First-principles data

When an O atom (bonded to 3 In; 3.65 Å from the defect) at an O vacancy (charge +2; the missing O was bonded to 3 In; nearest metals In at 2.4 Å, In at 2.6 Å, In at 2.9 Å, Zn at 3.1 Å and In at 4.0 Å) in low-density amorphous structure of InGaZnO₄ at 4.75 grams per cubic centimetre is calculated with DFT (r2SCAN) (remark: such values missed their lab check; a learned potential made the glass; the sign means little, as η is near 1), the ¹⁷O quadrupole coupling C_Q (eQV_zz/h) is 4.14 MHz and the asymmetry η_Q of the quadrupole coupling tensor is 0.99.